Calculated properties

formula & space group & method & result \\
\hline
ScRuGa intermetallic & P-62m, #189 & r2SCAN & interband ε2 averaged over 800–2500 nm 44 \\
Ba₇Ga₄Sb₉ (barium gallium antimonide) & Pmmn, #59 & r2SCAN+rVV10 & compression modulus 35 GPa \\